Calculated properties

Q: What does derived from Berry phases for the Born charges (r2SCAN+U) give for Sr2MnTiO5 (Ima2, No. 46)?
A: The largest principal Born effective charge of Ti is 6.61 e.